Formula & Space group & Case & Functional & Result & measured \\
\hline
monoclinic MgRhBi intermetallic & No. 14 & - & r2SCAN+rVV10 & D_calc 9.18 g cm⁻³; ΔE vs. competing phases 58 meV atom⁻¹; cohesion energy 3.71 eV atom⁻¹; total density of states (TDOS) at EF 0.28 per eV per atom & - \\
rhombohedral NH4K6Na4Be6In4AlF30 & No. 160 & - & r2SCAN+rVV10 & D_calc 3.34 g cm⁻³; cohesion energy 4.48 eV atom⁻¹ & - \\
tetragonal Hf5Si3 (hafnium silicide) & No. 140 & - & PBEsol & formation energy from the elements -0.77 eV atom⁻¹ & Hf5Si3 (P63/mcm): formation enthalpy = -133.5 kcal/mol (298 K) \\
rhombohedral SrSn2Sb2 (strontium tin antimonide) & No. 166 & - & rev-vdW-DF2 & D_calc 5.79 g cm⁻³; ΔE vs. competing phases -25 meV atom⁻¹; total density of states (TDOS) at EF 0.04 per eV per atom & - \\
rhombohedral BeAl2C2 (beryllium aluminum carbide) & No. 160 & - & r²SCAN & D_calc 2.87 g cm⁻³; cohesion energy 5.44 eV atom⁻¹ & - \\
cubic Ca4Al6O13 (calcium aluminum oxide) & No. 217 & temperature: 300 & Boltzmann equation in PET-MAD, on a structure that the potential relaxed and DFT didn't & mean phonon thermal conductivity κph at 300 K from the Peierls-Boltzmann equation with a learned interatomic potential 5.19 W/(m·K); κL along the highest-κL direction (BTE, MLIP, 300 K) 5.19 W/(m·K); phonon thermal conductivity κph in the direction where it is lowest, from the Boltzmann equation with an ML potential at 300 K 5.19 W/(m·K); κL anisotropy (max/min) at 300 K from the phonon BTE with an ML potential 1.00; orientation-averaged phonon thermal conductivity at 300 K excluding phonon-isotope scattering (BTE with MLIP force constants) 5.20 W/(m·K); mean ratio of phonon linewidth to phonon frequency at 300 K from the Boltzmann equation with MLIP force constants 1.61 % & - \\
monoclinic ordered CdSb0.25P0.75 & No. 7 & - & r2SCAN+rVV10 & D_calc 5.98 g cm⁻³; cohesion energy 2.44 eV atom⁻¹ & - \\
rhombohedral NaGa3N3H & No. 160 & - & Boltzmann equation in r2SCAN & r2SCAN BTE coherent share of κ_lat at 300 K 0.83 %; κph anisotropy (most conductive over least conductive direction) at T = 300 K in r2SCAN 7.4; smallest principal value of the lattice thermal conductivity tensor at 300 K calculated with the r²SCAN functional 6.41 W/(m·K); mode-averaged phonon linewidth normalized by frequency at 300 K with the r2SCAN meta-GGA 0.7 %; average lattice thermal conductivity at 300 K from the Boltzmann transport equation with r2SCAN 33.69 W/(m·K) & - \\
rhombohedral Mg2TiGeO6 & No. 146 & - & HSE06 & calculated energy gap 5.03 eV & - \\
cubic MgS2 (magnesium sulfide) & No. 205 & - & r2SCANh & calculated Eg^dir 3.66 eV; D_calc 2.59 g cm⁻³; ΔE vs. competing phases 0 meV atom⁻¹ & - \\
orthorhombic NiBeAl3 intermetallic & No. 63 & - & r²SCAN & magnetic moment 0.00 μB per atom & - \\
rhombohedral GdYN2 (gadolinium yttrium nitride) & No. 166 & - & r²SCAN & shear modulus μ 121 GPa; E 292 GPa & - \\